Formula	Symmetry	System	Functional	Electron effective mass m* [m0]
cubic GeHfO₃	Pm3̄m	at a pressure of 12 GPa	r2SCAN	0.29